{"formula": "NbPd2Cu", "sg": "I4/mmm", "xc": "r2SCAN", "volume per atom [Å³/atom]": 14.6}